First-principles data

At the r2SCAN-D4//rev-vdW-DF2 level, the sublimation Mg2(C9H21Si2)4(s) → Mg2(C9H21Si2)4(g) (C9H21Si2 has SMILES C[Si](C)(C)C=C[CH-][Si](C)(C)C) (molecular crystal, P21, Z = 2 (primitive cell)) (remark: the same calculation in rev-vdW-DF2 missed its lab check on differences between like compounds) shows a static sublimation energy without vibrational contributions of 172.8 kJ/mol, a latent heat of sublimation at 298 K, estimated by subtracting 2RT from the static energy of 167.8 kJ/mol and a ΔE_disp (D4 part of the static sublimation energy) of 137.1 kJ/mol.

At the PBE0-D4//rev-vdW-DF2 level, solid Sn(C7H5O2)2(Me)2 (C7H5O2 has SMILES O=c1cccccc1[O-]) (molecular crystal, space group P21/c, 4 formula units per primitive cell) (remark: the same calculation in rev-vdW-DF2 missed its lab check on differences between like compounds) shows a static sublimation energy without vibrational contributions of 134.6 kJ/mol, an enthalpy of sublimation at 298 K of 128.9 kJ/mol and a ΔE_disp (D4 part of the static sublimation energy) of 134.4 kJ/mol.

According to rev-vdW-DF2, solid Mn(C4H11NO)(acac)2 (C4H11NO has SMILES CN(C)CCO) (molecular crystal, space group P-1, Z = 2 in the primitive cell) (remark: this method missed its lab check on differences between like compounds; this functional's sublimation energies depend on the pseudopotentials) has a static sublimation energy without vibrational contributions of 153.1 kJ/mol, an enthalpy of sublimation at 298 K of 149.4 kJ/mol, an energy required to separate the crystal into isolated molecules frozen at their crystal geometry of 185.1 kJ/mol and an energy change upon gas-phase geometry optimization of a molecule extracted from the crystal of -32.0 kJ/mol.

According to PBE0-D4//rev-vdW-DF2, solid C3H9B3Cl9N3Si3 (SMILES Cl[Si](Cl)(Cl)CB1NB(C[Si](Cl)(Cl)Cl)NB(C[Si](Cl)(Cl)Cl)N1) (molecular crystal, space group R3c, 2 formula units per primitive cell) (remark: the same calculation in rev-vdW-DF2 missed its lab check on differences between like compounds) has a static sublimation energy without vibrational contributions of 150.1 kJ/mol, an enthalpy of sublimation at 298 K of 145.8 kJ/mol and a ΔE_disp (D4 part of the static sublimation energy) of 157.1 kJ/mol.